Computed values

r2SCAN predicts that Ce(Si) in α-Si3N4 (6c site, 4-fold coordinated by nitrogen, average site–N distance 1.74 Å) has a minimum Ce–N interatomic distance in charge state -2 of 2.38 Å and a Ce dopant offset from the lattice site at q = -2 of 2.27 Å.